DFT results

| Crystal | Case | Functional | Remark | Fermi-referenced Ru 3d5/2 XPS binding energy calibrated to a single measured peak [eV] | Binding energy offset of the ruthenium 3d5/2 photoemission peak from the substrate's own peak [eV] | Initial-state contribution to the Ru 3d5/2 core-level shift relative to the substrate peak [eV] | Final-state component of the Ru 3d5/2 CLS (referenced to the substrate line) [eV] |
|---|---|---|---|---|---|---|---|
| Ru(0001) (clean surface) | surface Ru atom (bonded to 9 Ru, and to F of the adsorbate; level with the adsorbate-free surface's top heavy atom) beside intact adsorbed CH3F, at a coverage of 0.99/nm² | r²SCAN ΔSCF on r²SCAN+rVV10 geometries | its lab check passed, but had no case like this | 279.74 | -0.26 | -0.19 | -0.07 |